We ran G0W0 from r2SCAN (with r2SCAN's spin-orbit coupling added) on tellurium disulfide (P-3m1) and found that its calculated minimum direct band gap (G0W0+SOC) is 0.47 eV and its calculated minimum direct gap minus fundamental gap from G0W0 with spin-orbit coupling is 0.03 eV.
We ran G0W0 from r2SCAN (with r2SCAN's spin-orbit coupling added) on AlO₆SbSr₂ (Fm-3m) and found that its calculated minimum direct band gap (G0W0+SOC) is 5.06 eV and its calculated minimum direct gap minus fundamental gap from G0W0 with spin-orbit coupling is 0.00 eV.
We ran G0W0 from r2SCAN (with r2SCAN's spin-orbit coupling added) on ordered Ga₀.₅Al₀.₅P (Pmc2₁) and found that its calculated minimum direct band gap (G0W0+SOC) is 2.58 eV and its calculated minimum direct gap minus fundamental gap from G0W0 with spin-orbit coupling is 0.20 eV.
We ran G0W0 from r2SCAN (with r2SCAN's spin-orbit coupling added) on InNaP₂ (P-42₁m) and found that its calculated minimum direct band gap (G0W0+SOC) is 2.49 eV and its calculated minimum direct gap minus fundamental gap from G0W0 with spin-orbit coupling is 0.66 eV.
We ran G0W0 from r2SCAN (with r2SCAN's spin-orbit coupling added) on CsKI2 (P4/nmm) and found that its calculated minimum direct band gap (G0W0+SOC) is 6.12 eV and its calculated minimum direct gap minus fundamental gap from G0W0 with spin-orbit coupling is 0.00 eV.
We ran G0W0 from r2SCAN (with r2SCAN's spin-orbit coupling added) on CaI₃Na (R3c) and found that its calculated minimum direct band gap (G0W0+SOC) is 6.02 eV and its calculated minimum direct gap minus fundamental gap from G0W0 with spin-orbit coupling is 0.00 eV.
We ran G0W0 from r2SCAN (with r2SCAN's spin-orbit coupling added) on Ge₄O₁₈Si₅ (C2) and found that its calculated minimum direct band gap (G0W0+SOC) is 7.72 eV and its calculated minimum direct gap minus fundamental gap from G0W0 with spin-orbit coupling is 0.07 eV.
We ran G0W0 from r2SCAN (with r2SCAN's spin-orbit coupling added) on strontium metatantalate (Amm2) and found that its calculated minimum direct band gap (G0W0+SOC) is 4.84 eV and its calculated minimum direct gap minus fundamental gap from G0W0 with spin-orbit coupling is 0.44 eV.
When Cs3Li2ScCl2F6 (P-3m1) is calculated with G0W0 from r2SCAN (with r2SCAN's spin-orbit coupling added), the calculated minimum direct band gap (G0W0+SOC) is 8.74 eV and the calculated minimum direct gap minus fundamental gap from G0W0 with spin-orbit coupling is 0.00 eV.
We ran G0W0 from r2SCAN (with r2SCAN's spin-orbit coupling added) on MgAl2BiSbTe (P3m1) and found that its calculated minimum direct band gap (G0W0+SOC) is 0.89 eV and its calculated minimum direct gap minus fundamental gap from G0W0 with spin-orbit coupling is 0.00 eV.
We ran G0W0 from r2SCAN (with r2SCAN's spin-orbit coupling added) on B₂BeO₁₄Si₃Sr₄ (P1) and found that its calculated minimum direct band gap (G0W0+SOC) is 8.02 eV and its calculated minimum direct gap minus fundamental gap from G0W0 with spin-orbit coupling is 0.21 eV.
We ran G0W0 from r2SCAN (with r2SCAN's spin-orbit coupling added) on strontium metaborate (C2) and found that its calculated minimum direct band gap (G0W0+SOC) is 8.24 eV and its calculated minimum direct gap minus fundamental gap from G0W0 with spin-orbit coupling is 0.01 eV.
We ran G0W0 from r2SCAN (with r2SCAN's spin-orbit coupling added) on lead metaniobate (C2/c) and found that its calculated minimum direct band gap (G0W0+SOC) is 4.44 eV and its calculated minimum direct gap minus fundamental gap from G0W0 with spin-orbit coupling is 0.02 eV.
When B₃NO₆Si₂ (R32) is calculated with G0W0 from r2SCAN, the calculated minimum direct band gap (G0W0+SOC) is 8.41 eV and the calculated minimum direct gap minus fundamental gap from G0W0 with spin-orbit coupling is 0.18 eV.
We ran G0W0 from r2SCAN (with r2SCAN's spin-orbit coupling added) on ScGa2RhO6 (P21/m) and found that its calculated minimum direct band gap (G0W0+SOC) is 3.34 eV and its calculated minimum direct gap minus fundamental gap from G0W0 with spin-orbit coupling is 0.08 eV.